When a surface Ti atom (bonded to 5 O, and to F of the adsorbate; 0.8 Å below the adsorbate-free surface's top heavy atom) beside intact adsorbed hexafluoroacetylacetone (enol) on bare (101) surface of anatase TiO₂ (coverage 0.86 per nm²) is calculated with r2SCAN ΔSCF on r2SCAN+rVV10 geometries (remark: its lab check passed, but had no case like this; its calibration, in a metal, may not carry over; at best metastable, as a reacted form is lower; less sure, as electrons probably drifted into a level that the hole pulls down; less sure for a transition metal in a compound), the E_B(Ti 2p3/2) (adsorbate-free surface E_vac = 0, calibrated to one experimental line) is 463.19 eV.
When a surface Ti atom (bonded to 5 N, and to N of the adsorbate; 0.2 Å above the adsorbate-free surface's top heavy atom) beside the adsorbed product of the step Zr(NEtMe)4 → Zr(NEtMe)3* + NEtMe* on clean TiN(100) slab (coverage 0.86 per nm²) is calculated with RPBE ΔSCF on r2SCAN+rVV10 geometries (remark: its lab check passed, but had no case like this; its calibration, in a metal, may not carry over; the product may have lower forms), the Ti 2p3/2 BE (vs. E_F, one-point calibration to experiment) is 455.19 eV.
We ran PBEsol ΔSCF on r2SCAN+rVV10 geometries on a surface Ti atom (bonded to H and 9 Ti; 0.1 Å below the adsorbate-free surface's top heavy atom) beside reacted hexafluoroacetylacetone (enol) (split into C5HF4O2 (on Ti), 2 × F (on Ti) and H (on Ti)) on pristine titanium (0001) substrate (coverage 0.84 per nm²) (remark: its lab check passed, but had no case like this; other products may be lower) and found that its Ti 2p3/2 BE (vs. E_F, one-point calibration to experiment) is 453.56 eV and its Ti 2p3/2 core-level shift with respect to the substrate line is -0.18 eV.